First-principles data

r²SCAN run on BaGa3 (P63/mmc), (10-11) surface, 14.5 Å film finished: mean distance to the nearest neighbour = 2.863 Å, distance between the film's outermost nuclei = 13.36 Å, shortest distance between two atoms = 2.633 Å
r²SCAN run on Sc2ZrS3 (P63/mmc), Hf substituting for Zr, 1 in 6 finished: density of states within about 0.4 eV of the Fermi level = 0.429 states/eV per atom
HSE run on IrPt2 (P-3m1), (10-10) surface, 16.7 Å film finished: calculated band gap = 0.00 eV
r2SCAN+rVV10 run on strontium pyrotantalate (Sr2Ta2O7) (C2/m, monoclinic), Cl_O (3-fold site), 1 out of 21 (remark: doubtful: differences from other cells or methods may come from unequal k-meshes, smearings or other settings) finished: largest spin moment on one atom = 0.232 μB
PBEsol+SOC run on UScS3 (Cmcm), Sb substituting for S (site 1 of 2), 5.56% Sb finished: density of states within about 0.4 eV of the Fermi level = 1.089 states/eV per atom, net spin moment of the cell = 11.75 μB, largest spin moment on one atom = 1.893 μB, largest orbital moment on one atom, in size = 2.751 μB
MACE-MPA-0 (machine-learned potential) run on MgTi3Co4 (R-3m, rhombohedral), Ni_Co (next to 6 Co, 1 Mg and 7 Ti), 1 out of 16 finished: substitution energy = 0.02 eV
GGA-PBEsol run on Ba3AlO5 (I4/mcm, tetragonal), Rb_Ba (10-fold site), 1 out of 24 finished: substitution energy = 4.40 eV
r²SCAN run on KNaMg2P2 (P4mm, tetragonal), Na_Mg⁰, periodic cell with 24 atoms finished: mean outward shift of the defect site's first shell of neighbours = 0.124 Å, largest shift of a host atom = 0.135 Å
rev-vdW-DF2 run on Ir3Ni4 (I4/mmm, tetragonal) finished: density of states within about 0.4 eV of the Fermi level = 1.525 states/eV per atom
GGA-PBEsol run on Pt6Ni5Zn (Immm, orthorhombic), (001) face, 11.4 Å thin film finished: mean distance to the nearest neighbour = 2.574 Å, distance between the film's outermost nuclei = 9.487 Å, shortest distance between two atoms = 2.528 Å
HSE run on Ga2AlB2As5 (Cm, monoclinic), (010) face, 5.6 Å thin film finished: calculated band gap = 0.81 eV
GGA-PBEsol run on CrMoCN (P3m1, trigonal), (11-20) face, 8.3 Å thin film finished: surface energy = 2.69 J/m2
r2SCAN-L run on PbTe3 (P4/nmm, tetragonal), Bi_Pb, 1 out of 8 finished: density of states within about 0.4 eV of the Fermi level = 0.464 states/eV per atom
DFT-LDA run on MnCu3Al4 (P4/mmm, tetragonal), (110) face, 10.3 Å thin film finished: work function = 4.65 eV
HISS run on BaSrZnAl (R3m, rhombohedral) finished: density of states within about 0.4 eV of the Fermi level = 0.761 states/eV per atom
r²SCAN run on WCr2 (Fd-3m, cubic), Cr_W⁰, supercell of 24 atoms, under chromium-rich conditions (remark: doubtful) finished: formation energy = 1.23 eV
MS1 run on Sc3Pt2Ag3 (P31m), neutral N interstitial, 24-atom cell finished: density of states within about 0.4 eV of the Fermi level = 0.480 states/eV per atom
GGA-PBEsol run on Pt4Cu2InGa (I4/mmm, tetragonal) finished: density of states within about 0.4 eV of the Fermi level = 0.247 states/eV per atom, energy of mixing from Pt2CuGa and Pt2CuIn in the P4/mmm structure = 21.27 meV/atom, shear modulus (Hill average) = 75.73 GPa, Young's modulus (Hill average) = 202.5 GPa, Poisson's ratio (Hill average) = 0.337, longitudinal speed of sound in a polycrystal = 4.446 km/s
GGA-PBEsol run on NbReS2Te2 (Imm2), (110) surface, 5.1 Å film finished: density of states within about 0.2 eV of the Fermi level = 0.826 states/eV per atom
r2SCAN+rVV10 run on Cd2Hg3S3Se2 (Imm2, orthorhombic), Li_i⁰, periodic cell with 30 atoms finished: calculated gap between filled and empty levels = 0.000 eV
PET-OMat-S (machine-learned potential) run on Pd3Ag2Sn (P2/m, monoclinic), (001) face, 13.9 Å thin film finished: surface energy = 0.90 J/m2
SG4 run on Ba2CaPt7Al2 (C2/m) finished: density of states within about 0.4 eV of the Fermi level = 0.391 states/eV per atom
r²SCAN run on CsRb4Br5 (I4/mmm, tetragonal), (110) face, 10.4 Å thin film finished: calculated band gap = 4.88 eV
HSE run on SrHOBr (C2/m, monoclinic), (010) face, 10.6 Å thin film finished: calculated band gap = 5.37 eV
HSE run on GdInO3 (Pnma), (100) surface, 8.8 Å film finished: magnetic moment = 1.40 μB/atom
r²SCAN run on PtPd3Sb (C2/m, monoclinic), Au_Pd (next to 6 Pd, 1 Pt and 5 Sb), 1 out of 18 finished: substitution energy = 0.71 eV
LDA+U+SOC run on NaPrTiO4 (P4/nmm), S substituting for O (5-fold site), 12.5% S finished: density of states within about 0.4 eV of the Fermi level = 0.005 states/eV per atom, net spin moment of the cell = 3.83 μB, largest spin moment on one atom = 1.854 μB, largest orbital moment on one atom, in size = 2.881 μB
r2SCAN+rVV10 run on triclinic bismuth tantalate, Nb_Bi (site 1 of 2), 1 out of 4 (remark: doubtful: differences from other cells or methods may come from unequal k-meshes, smearings or other settings) finished: largest spin moment on one atom = 1.112 μB
HSE run on CmAs, (001) film, about 12 Å thick, with Sn for the outermost Cm finished: calculated band gap = 0.00 eV
GGA-PBEsol run on Cd3STe2 (Imm2), (010) surface, 13.3 Å film finished: electron affinity = 4.25 eV
GGA-PBEsol run on Na2Li2NpO5 (Cm, monoclinic), (010) face, 9.0 Å thin film finished: mean distance to the nearest neighbour = 2.061 Å, distance between the film's outermost nuclei = 6.990 Å, shortest distance between two atoms = 1.932 Å
r2SCAN+SOC run on Ba3Mg2Zn (P4/mmm, tetragonal), (101) face, 11.7 Å thin film finished: density of states within about 0.2 eV of the Fermi level = 1.016 states/eV per atom